Calculated properties

formula & space group & method & energy of formation [eV per atom] \\
\hline
Bi$_{4}$Sr$_{9}$Ba$_{3}$I$_{6}$Br$_{6}$ & No. 123 & hybrid DFT (HSE06) & -1.77 \\